DFT results

Cr3Ge [Pm-3n], -4.5% biaxial strain in the (111) plane
functional: CHGNet 0.3.0 (machine-learned potential)
lowest optical phonon frequency at Γ (imaginary shown as negative): 99.63 cm-1

tetragonal Hf$_2$NbSb [P4/mmm]
functional: PET-OMat-S (machine-learned potential)
lowest optical phonon frequency at Γ (imaginary shown as negative): 94.20 cm-1

tetragonal ordered Sn$_{0.5}$Ge$_{0.25}$Si$_{0.25}$ [P-4m2]
functional: PET-OMAD-S (machine-learned potential)
lowest optical phonon frequency at Γ (imaginary shown as negative): 54.03 cm-1

trigonal GeIn$_4$STe$_6$ [P-3m1]
functional: rVV10
lowest optical phonon frequency at Γ (imaginary shown as negative): -123.8 cm-1